DFT results

[WC] CsKTl2Se4 [I422]: ΔE_mix vs. I4/mcm KTlSe2 and I4/mcm CsTlSe2 = 11.26 meV/atom